Simulation summary

At the PBEsol level, the band of the torsion of CH3 bonded to Si (the lower in wavenumber of 2 such; one mode per cell) at the reacting site after the step SiMe3Cl → SiMe3* + Cl* on bare α-Al₂O₃(0001) slab (in-plane cell area of 1.4 nm²) (remark: such values missed their lab check in r2SCAN+rVV10; other bonds also changed, which the equation doesn't show; the product may have lower forms) shows a harmonic frequency of 284 cm⁻¹. According to ωB97M-V/C-PCM//B3LYP-D4, the cleavage of the W–O bond by aqueous OH⁻ in the WO₂(OH)-OWO₂OH cluster model of WO₃ (microsolvated by 6 additional H2O, c(etchant) = 1 mol/L, bond hydrolysis) (remark: this method missed its lab check; the metal has fewer neighbors than in many solids, so may react far more easily than its film; the metal may hold too few waters; ωB97M-V's barriers on metals are below measured ones; forms with a further bridge, which can be much lower, were left out) has a Gibbs free energy barrier at 25 °C (largest rise from the reactants or any preceding minimum) of 35.6 kJ/mol and a log10 of the Eyring rate constant per bond (s⁻¹) at 25 °C and 1 M etchant of 6.5. According to r2SCAN on HSE06 geometries, a Mg atom occupying a Ga lattice site neighboring a S atom occupying an O lattice site in β-gallium oxide [C2/m] (charge 0, spin 1/2, on the O site with 3 Ga at a mean 1.91 Å and the Ga site with 6 O at a mean 2.00 Å, about C1 symmetry, nucleus: Mg with 5 O at 1.97 to 2.14 Å and 1 S at 2.55 Å, part of the defect, 2.55 Å from the atom with the most spin) (remark: this charge is never the stable one; the isotropic part lacks core polarization) has a ²⁵Mg isotropic hyperfine coupling constant of -1.32 MHz and an anisotropic ²⁵Mg hyperfine coupling constant b (A∥ = a + 2b) of -0.90 MHz. At the PBE0-D3(BJ)/SMD//B3LYP-D4 level, HCl-induced splitting of Zr(OH)F₂-OZr(OH)₃ (ZrO₂ model cluster) at its Zr–O bond under aqueous conditions (3 additional H2O treated explicitly, pre-associated etchant at 1 mol dm⁻³, initial addition of the new group to the metal as an alternative to the lowest route found) (remark: this method missed its lab check; the metal has fewer neighbors than in many solids, so may react far more easily than its film; the metal may hold too few waters; ωB97M-V's barriers on metals are below measured ones; forms with a further bridge, which can be much lower, were left out) shows a Gibbs free energy barrier at 25 °C (largest rise from the reactants or any preceding minimum) of 62.1 kJ/mol. According to r2SCAN ΔSCF on r2SCAN+rVV10 geometries, a C atom (in C3H7O; bonded to H, O and 2 C) of the adsorbed product of the step Ti(OiPr)4 → Ti(OiPr)3* + OiPr* on bare monoclinic HfO2(-111) (coverage 0.76 per nm²) (remark: not checked against measurements; the product may have lower forms) has a core-level C 1s binding-energy shift (relative to C bonded to H, O and 2 C in gaseous Ti(OiPr)4) of -0.55 eV, an initial-state part of the C 1s shift (relative to C bonded to H, O and 2 C in gaseous Ti(OiPr)4) of 0.43 eV and a final-state (screening) part of the C 1s shift (relative to C bonded to H, O and 2 C in gaseous Ti(OiPr)4) of -0.98 eV. At the rev-vdW-DF2 level, the Nb_Cu defect 1.8 Å below the Cu(100) surface (remark: this method missed its lab check on pure metals) shows a substitution energy of Nb for Cu relative to bulk Nb and bulk Cu of 1.04 eV and an E_seg (vs. equivalent site 5.4 Å deep, negative when this site is preferred) of -0.06 eV. At the PW6B95-D3(BJ)//ωB97X-D3(BJ) level, an intermediate complex in the gas-phase protolytic reaction between PtF₆ and HI forming PtF₅I and HF (triplet, whose only reacting bonds are the old Pt-F and the new H-F) (remark: not checked against measurements; strong spin-orbit coupling is left out) shows a H_rel (298 K, separated reactants as zero) of -246.1 kJ/mol. At the harmonic transition-state theory on rev-vdW-DF2 level, the dissociation of WO₂* into WO* and O* on the Si-terminated (112) surface of tetragonal WSi₂ precovered with 12.1 O atoms/nm² (in-plane cell area 1.24 nm²) (remark: this method missed its lab check on clean surfaces' barriers; the surface itself rearranges; the layer rearranges into a higher form than its reference, and a lower one may exist; may include a further rebuilding of the surface; any barrier to entering the layer is left out; no saddle, and the path may rise further) shows a log₁₀ of the reaction probability per gas-surface collision at 300 °C, without blocking by the layer of 0.0.